Computed values

Tl2YP2S7 (C2/c) by r2SCAN+rVV10 → P–S nearest-neighbor distance 2.00 Å, Y–S nearest-neighbor distance 2.77 Å, Tl–S nearest-neighbor distance 3.09 Å
C10H8MnN6O4S2 (P-1) by r2SCAN+rVV10 shifted to the HSE06 gap → refractive index at 589 nm for light polarized at 30° to a 1.98, refractive index at 589 nm for light polarized at 50° to b 2.39, refractive index at 30° from [001] at a wavelength of 589 nm 4.00
Ta2Mn3Fe (R-3m) by DFT-r2SCAN → ⟨V_Bader⟩(Ta) 15.4 Å^3, ⟨V_Bader⟩(Mn) 12.5 Å^3, ⟨V_Bader⟩(Fe) 13.1 Å^3
Mg5InGa4 (P4/mmm) by DFT-r2SCAN → CIE 1976 lightness 88, CIELAB a* (+ red, − green) 23, b* 3, C* value in CIELAB color space 23
Cr5Rh6Sb (No. 12) by DFT-r2SCAN → maximum integrated spin magnetization within an atomic sphere 2.97 μB
FeGa2GeO6 (No. 15) by r2SCAN+U → enthalpy of formation -1.95 eV atom⁻¹
CaTiSi2O7 (C2) by DFT-r2SCAN → energy above hull (E_hull) 29 meV atom⁻¹, E_coh 6.48 eV atom⁻¹, mass per unit volume 3.38 g/cm3
SrIrGaSn (No. 160) by DFT-r2SCAN → real dielectric function ε_1(633 nm) -8.2, imaginary part of the dielectric function at 633 nm 13